Simulation summary

## α-cristobalite SiO2(101) slab bearing 4.9 single silanols (≡Si-OH) per square nanometer of surface, band of the rock of CH2 bonded to C and O (mixed with the bend of OH bonded to C and Hf; skeletal bend at OH bonded to C and Hf; the 3rd highest in wavenumber of 3 such; one mode per cell) at the reacting site after the step O-HfCl3* + glycol → O-HfCl2(OCH2CH2OH)* + HCl (earlier: HfCl4 binds at O-H and loses Cl as HCl), cell area 1.6 nm²
PBEsol results
remark: not checked against measurements; another conformer than in r2SCAN+rVV10; the product may have lower forms; rough, from few k-points
infrared intensity (per cell, summed over both in-plane directions): 20 km/mol